DFT results

crystal, space group, system, functional, result
Au2Be3, Cmcm, "wavelength: 633, thickness: 10", r²SCAN, chroma in the L*a*b* color space 15; integrated solar absorptance A_sol of an optically flat surface 27 %; light transmittance τv of a layer of thickness 10 nm under daylight illumination 40 %; width of the photon-energy range with indefinite permittivity 0.00 eV; ΔR between polarizations at 633 nm 34 points
TaSe3, P21/m, -, r²SCAN, chroma in the L*a*b* color space 9; color coordinate L* 66; red–green coordinate a* 6; b* 6; intermediate principal plasma energy normalized to the largest 0.41; integrated solar absorptance A_sol of an optically flat surface 56 %
CaMgCoH6, P4/nmm, -, r²SCAN, chroma in the L*a*b* color space 17; color coordinate L* 44; red–green coordinate a* 4; b* 16; lowest plasma energy Ep over electric-field directions 1.08 eV; intermediate principal plasma energy normalized to the largest 1